DFT results

[HSE06] monoclinic HfO2 [P21/c], Nb on Hf's site next to interstitial H: Eb (Fermi level at the host's own trapped hole's level, positive = bound) = -0.15 eV, Eb (EF = Ev + Eg/2, positive = bound) = -0.15 eV, Eb (n-type limit, EF = Ec, positive = bound) = -0.12 eV, Eb (neutral defects, positive = bound) = 1.96 eV